Ta(NMe2)5 adsorbed on fluorinated monoclinic HfO2(-111), with 18.3 F per nm² (coverage 0.76 per nm², intact) was studied in rev-vdW-DF2//r2SCAN+rVV10 (remark: not checked against measurements; the surface is metastable, as it has a lower form; a bond of the surface opens), where its adsorption energy (negative if bound) equals -1.84 eV.

Within ωB97M-V//r2SCAN+rVV10, Al(OEt)3 adsorbed on α-cristobalite SiO2(101) with 4.9 single silanols per nm² (coverage 0.61 per nm², intact) (remark: the same calculation in r2SCAN+rVV10 missed its lab check; counts from the monomer, though the vapour can be largely dimers) is found to have an adsorption energy (negative if bound) of -2.09 eV.

BMe3 adsorbed on amorphous Al2O3 with 7.2 OH per nm² (coverage 0.90 per nm², intact) was studied in HSE06-D3//r2SCAN+rVV10 (remark: not checked against measurements; one small patch, and a learned potential made the glass; the surface is metastable, as it has a lower form), where its adsorption energy (negative if bound) equals -1.02 eV.

Within RPBE-D3//r2SCAN+rVV10, SiH4 adsorbed on Si(111), with one F on each top Si atom (coverage 0.87 per nm², intact) (remark: not checked against measurements; an idealized termination) is found to have an adsorption energy (negative if bound) of -0.12 eV.

HNMe2 adsorbed on bare anatase TiO2(101) (coverage 0.86 per nm², intact) was studied in HSE06-D3//r2SCAN+rVV10, where its adsorption energy (negative if bound) equals -1.51 eV.

hexafluorobutadiene adsorbed on bare bixbyite In2O3(111) (coverage 0.56 per nm², intact) was studied in rev-vdW-DF2//r2SCAN+rVV10 (remark: not checked against measurements; electrons probably enter the slab's conduction band, so it's sensitive to the cell and method; a lower structure may have been missed; a bond of the surface opens), where its adsorption energy (negative if bound) equals -3.07 eV.

CO2 adsorbed on Mo(110) precovered with 6.2 O per nm² (1.12 nm² cell) was studied in r2SCAN+rVV10//rev-vdW-DF2 (remark: the same calculation in rev-vdW-DF2 missed its lab check on clean surfaces), where its adsorption energy E_ads (negative = bound) equals -1.14 eV and its change in adsorption energy relative to the clean surface (positive = weaker binding) equals 0.64 eV.

Within vdW-DF2, CoCp2 adsorbed on bare Cu(111) (coverage 1.14 per nm², intact) (remark: the same calculation in r2SCAN+rVV10 missed its lab check) is found to have an adsorption energy (negative if bound) of -0.72 eV.

Within optB88-vdW//rev-vdW-DF2, HCOOH adsorbed on Ru(0001) precovered with 1.9 (EtCp) per nm² (1.59 nm² cell) (remark: the same calculation in rev-vdW-DF2 missed its lab check on clean surfaces) is found to have an adsorption energy E_ads (negative = bound) of -0.84 eV.

Within r2SCAN+rVV10, HfCp(NMe2)3 adsorbed on bare CoSi2(111), ending in a Si-Co-Si trilayer (coverage 0.91 per nm², intact) (remark: not checked against measurements) is found to have an adsorption energy (negative if bound) of -2.27 eV.

Within RPA+rSE@PBEsol//r2SCAN+rVV10, AlMe3 adsorbed on a free monolayer of WSe2 (coverage 0.66 per nm², intact) (remark: not checked against measurements; counts from the monomer, though the vapour can be largely dimers) is found to have an adsorption energy (negative if bound) of -0.52 eV.

Within rev-vdW-DF2//r2SCAN+rVV10, adsorbed H2O2 on the hydroxylated (-111) surface of monoclinic ZrO2, with 4.5 bridging OH groups per nm² (coverage 0.75 per nm², intact) (remark: not checked against measurements; at best metastable, as a reacted form is lower in r2SCAN+rVV10; a bond of the surface opens) is found to have an adsorption energy (negative if bound) of -1.28 eV.

SiMe3Cl adsorbed on bare β-Si3N4(0001) (coverage 0.67 per nm², intact) was studied in r2SCAN+rVV10 (remark: not checked against measurements; the surface is metastable, as it has a lower form; at best metastable, as a reacted form is lower in r2SCAN+rVV10), where its adsorption energy (negative if bound) equals -1.26 eV.

Within CCSD(T)-corrected RPA+rSE//r2SCAN+rVV10, HfCl4 on 4H-SiC(000-1) terminated by one H atom per surface C atom (coverage 1.02 per nm², intact) (remark: not checked against measurements; the cluster correction is less sure than usual) is found to have an adsorption energy (negative if bound) of -0.36 eV.

Within r2SCAN+rVV10, Sn(NMe2)4 adsorbed on Ge(100)-(2×1), with one Cl on each dimer atom (coverage 0.78 per nm², intact) (remark: not checked against measurements; the gap nearly closes, so it's sensitive to the cell and method; at best metastable, as a reacted form is lower in r2SCAN+rVV10) is found to have an adsorption energy (negative if bound) of -0.62 eV.

MoF6 adsorbed on a bare RuO2(110) slab (coverage 0.85 per nm², intact) was studied in rev-vdW-DF2 (remark: the same calculation in r2SCAN+rVV10 missed its lab check; at best metastable, as a reacted form is lower in r2SCAN+rVV10), where its adsorption energy (negative if bound) equals -1.67 eV.

Within optB88-vdW//rev-vdW-DF2, SiH2Cl2 adsorbed on Si-terminated IrSi(011) (axes b < a < c) (remark: the same calculation in rev-vdW-DF2 missed its lab check; some starts fell apart, so it may be short-lived) is found to have an adsorption energy E_ads (negative = bound) of -0.49 eV and an E_form (ref. HCl(g), SiH4(g), H2(g)) of -2.13 eV.

Within rev-vdW-DF2, H2 adsorbed on a bare NiAl(110) slab (coverage 1.08 per nm², intact) (remark: the same calculation in r2SCAN+rVV10 missed its lab check) is found to have an adsorption energy (negative if bound) of 0.05 eV.

MoO2Cl2 on W(110) bearing a (2×1) half layer of O at threefold sites (coverage 0.88 per nm², intact) was studied in r2SCAN+rVV10 (remark: not checked against measurements; partly dissociated, with a bond stretched by over 18%; at best metastable, as a reacted form is lower in r2SCAN+rVV10), where its adsorption energy (negative if bound) equals -2.41 eV.

Within r2SCAN+rVV10, ZnMe2 adsorbed on hydroxylated β-Ga2O3(010), with 5.8 terminal OH and 5.8 bridging OH per nm² (coverage 0.73 per nm², intact) (remark: not checked against measurements; at best metastable, as a reacted form is lower in r2SCAN+rVV10) is found to have an adsorption energy (negative if bound) of -0.80 eV.